PBEsol run on α-cristobalite SiO₂(101) surface with 4.9 NH₂/nm², band of the symmetric N-H stretch of weakly hydrogen-bonded NH2 bonded to Si (the higher in wavenumber of 2 such; 4 modes per cell), cell area 1.6 nm² (remark: not checked against measurements; one of several forms of this termination; rough, from few k-points) finished: IR intensity per cell summed over both in-plane directions = 1400 km/mol
PBEsol run on clean Si(111)-2×2 with adatoms, band of the Si-H stretch of SiH bonded to four Si (one mode per cell) at the reacting site after the step SnH4(g) → SnH3* + H* (at an adatom and the nearest rest atom (bare Si and bare Si)), cell area 1.5 nm² (remark: not checked against measurements; the product may have lower forms) finished: IR intensity per cell from the dynamic dipole normal to the surface = 42 km/mol
PBEsol run on HfO₂(-111) (monoclinic, hydroxylated, terminal OH 2.3/nm², bridging OH 2.3/nm²), band of the O-H stretch of OH bonded to two Hf (one mode per cell) at the reacting site before the step O-HfCl3* + H2O → O-HfCl2(OH)* + HCl (earlier: HfCl4 binds at O-H and loses Cl as HCl), cell area 1.3 nm² (remark: not checked against measurements; rough, from few k-points) finished: IR intensity per cell summed over both in-plane directions = 210 km/mol
PBEsol run on hydroxyl-terminated α-Al₂O₃(0001) (15.3 μ-OH/nm²), band of the bend of OH bonded to two Al (mixed with the bend of OH bonded to two Al and Hf; the lower in wavenumber of 2 such; 3 modes per cell) at the reacting site after the step O-H* + HfI4 → O-HfI3* + HI, cell area 1.4 nm² (remark: not checked against measurements; the product may have lower forms) finished: IR intensity per cell from the dynamic dipole normal to the surface = 35 km/mol
rev-vdW-DF2 run on (0001) surface of β-Si₃N₄ bearing 6.0 NH₂ and 6.0 NH per square nanometer, band of the C-C stretch of CH3 bonded to C (mixed with the wag of CH2 bonded to C and Si; one mode per cell) at the reacting site after the step N-H* + Si(nPr)Cl3 → N-Si(nPr)Cl2* + HCl, cell area 1.5 nm² (remark: not checked against measurements; the product may have lower forms) finished: IR intensity per cell from the dynamic dipole normal to the surface = 0.0 km/mol
rev-vdW-DF2 run on (001) face of germanium (2×1 structure, rest of the surface covered with H), band of the antisymmetric deformation of SiH3 bonded to Ge (4 modes per cell) at the reacting site after the step Si2H6(g) → SiH3* + SiH3* (at the two atoms of one dimer (bare Ge and bare Ge)), cell area 2.6 nm² (remark: not checked against measurements; the product may have lower forms) finished: IR intensity per cell from the dynamic dipole normal to the surface = 9.5 km/mol